First-principles data

At the DFT (r2SCAN) level, an Y_Ga[0] center in Ga4Pt3Y (space group P4/mmm) (simulation box of 32 atoms) shows an average DOS within approximately ±0.4 eV of the Fermi level of 0.434 states/eV per atom.
According to DFT (r2SCAN), a Nb_Zr center (site 3 of 3) in CHf2N7Zr6 (space group P-1) (1-in-12 replacement) has a length of lattice vector a of 3.233 Å, a b-axis lattice constant of 7.244 Å, a c lattice constant of 8.565 Å, an average bond length at the dopant site (6 nearest neighbors) of 2.312 Å and a change in average atomic volume of -0.655 %.
According to rVV10, a Ta_V center (6-fold site) in Mo2STe7V2 (space group P3m1) (1-in-6 replacement) has a substitution energy of 0.1 eV.
According to hybrid DFT (HSE06), a (100)-cut slab of Al8Ru (slab thickness ca. 13 Å, Miller indices {110} in the underlying cubic lattice, Co substitution at the outermost Al positions) (remark: doubtful) has a workfunction of 4.2 eV.